DFT-PBEsol run on Ruddlesden-Popper Sr2TiO4 (I4/mmm), (001) surface, 6.3 Å film finished: ionization potential = 4.05 eV
DFT-PBEsol run on (010)-oriented CsRbHOCl surface (Cm, #8), film 8.6 angstroms in thickness finished: ionization potential = 3.78 eV
TASK run on (010)-oriented BeCd2SeTe2 surface (Imm2, #44), film 8.5 angstroms in thickness finished: ionization potential = 5.24 eV
vdW-DF3-opt2 run on Y2Te3 (Fddd), (001) surface, 6.4 Å film finished: ionization potential = 4.97 eV
HSE12 run on (11-20)-oriented EuAl2Ge2 surface (P-3m1, #164), film 8.4 angstroms in thickness finished: ionization potential = 3.72 eV
DFT-HSE06 run on MnGe4Se5, slab model of the (100) surface, ~9 Å thick, outermost Ge replaced by Sn finished: ionization potential = 4.14 eV
DFT-PBEsol run on W2Se3Te, sulfur replacing selenium (site 1 of 3) in a sheet, S doping level: 8.33% (remark: doubtful) finished: ionization potential = 5.04 eV
DFT (LDA) run on Mg2Cd2S3Te (P3m1), (11-20) surface, 10.5 Å film finished: ionization potential = 5.46 eV
DFT-HSE06 run on RhGaSe3, isolated sheet finished: ionization potential = 6.09 eV
N12 run on (100)-oriented Mg2CdZn2S5 surface (I-4m2, #119), film 7.8 angstroms in thickness finished: ionization potential = 5.96 eV
DFT-r2SCAN run on zirconium diphosphate (ZrP2O7) (Pnnm, #58), (001) slab, film 5.4 angstroms in thickness finished: ionization potential = 8.91 eV
DFT-r2SCAN run on BeZnS2, (010) film, about 7 Å thick ({110} on the underlying cubic axes), with Se for the outermost S finished: ionization potential = 6.25 eV
r2SCAN+D3(BJ) run on digallium pentatelluride (Ga2Te5) (Cmc21, #36), isolated sheet, number of layers: 1 finished: ionization potential = 5.14 eV
DFT-PBEsol run on (010)-oriented K2AuCoO4 surface (Amm2, #38), film 4.4 angstroms in thickness finished: ionization potential = 2.66 eV
r2SCAN+D3(BJ) run on In2Po5, isolated sheet finished: ionization potential = 4.79 eV
r2SCAN+SOC run on (001)-oriented BiInS3 surface (Pnma, #62), film 6.5 angstroms in thickness finished: ionization potential = 6.20 eV